First-principles data

Within DFT-r2SCAN, Na3P4 [R-3c] is found to have an electron DOS mass mde of 2.1 m0, an effective conduction band density of states (300 K) of 7.7e+19 cm⁻³, an energy separation between the two lowest conduction bands of 0.04 eV, an effective mass of holes of 2.0 m0, a m*_DOS,h of 5.1 m0 and a 300 K effective density of valence-band states NV of 2.9e+20 cm⁻³.
BaSrGe [Pnma] was studied in DFT-r2SCAN, where its minimum Sr–Ge interatomic distance equals 3.24 Å and its minimum Ba–Ge interatomic distance equals 3.39 Å.